r2SCAN+rVV10 run on monoclinic Mg2Se4Sn (P2/m, no. 10), Ag_i center (remark: in a cell of 49 atoms) finished: relaxation volume of one Ag interstitial = 8.5 Å^3
DFT-HSE06 run on Na2Si5O11 (Cmc21) finished: calculated band gap Eg = 6.68 eV
r2SCAN+rVV10 run on orthorhombic As3BaSbTi3 (Fmmm, no. 69) finished: net spin moment = 0.00 μB per atom
r2SCAN+rVV10 run on tetragonal ordered Hg0.5Cd0.25Zn0.25Se (I-4, no. 82) finished: modulus of rigidity (G) = 16 GPa, Young's modulus of elasticity = 45 GPa
DFT-r2SCAN run on trigonal CuLiTe2Zn (10-12) surface (P3m1, no. 156) finished: surface energy per unit area = 0.19 J/m2
DFT-r2SCAN run on trigonal C3Hf (P-3, no. 147) finished: formation energy per atom = -0.34 eV atom⁻¹
DFT-r2SCAN run on monoclinic bismuth orthoniobate (010) surface (P2/c, no. 13) finished: surface energy per unit area = 0.55 J/m2
DFT-r2SCAN run on monoclinic ordered In0.2Al0.8N (001) surface (P2_1, no. 4) finished: surface energy per unit area = 2.20 J/m2